Q: What does r2SCAN+rVV10 give for orthorhombic ordered Ga₀.₂Al₀.₈Sb [Imm2]?
A: The κ_lat along the a axis at 300 K from the phonon Boltzmann equation in r2SCAN is 41.83 W/mK, the lattice thermal cond. κ_latt ∥ b (T = 300 K, r2SCAN, Boltzmann eq.) is 32.62 W/mK, the κph ∥ c (300 K, BTE, r2SCAN) is 36.63 W/mK, the Λ50 at 300 K (phonon BTE, r2SCAN) is 757.1 nm, the isotopically pure average lattice thermal conductivity at 300 K (r2SCAN, BTE) is 37.75 W/mK and the four-phonon contribution to the total scattering rate of heat-carrying phonons at 300 K (BTE, r2SCAN) is 16.0 %.

Task: estimate the r²SCAN result for tetragonal In₂Ba₃O₆ [I4/mmm].
Answer: κ_lat along the a axis at 300 K from the phonon Boltzmann equation in r2SCAN 2.63 W/mK, lattice thermal cond. κ_latt ∥ b (T = 300 K, r2SCAN, Boltzmann eq.) 2.63 W/mK, κph ∥ c (300 K, BTE, r2SCAN) 1.90 W/mK, Λ50 at 300 K (phonon BTE, r2SCAN) 10.4 nm, isotopically pure average lattice thermal conductivity at 300 K (r2SCAN, BTE) 2.39 W/mK and four-phonon contribution to the total scattering rate of heat-carrying phonons at 300 K (BTE, r2SCAN) 18.9 %